First-principles data

With r²SCAN+rVV10, we obtain for RbRhBi3 (I4mm) a spectral bandwidth of optical hyperbolicity of 0.00 eV, a chroma C* of 3, a perceptual lightness L* of 76, an a* of 3, a b* color value (+ yellow, − blue) of 1 and a minimum plasma frequency over polarization directions of 2.71 eV.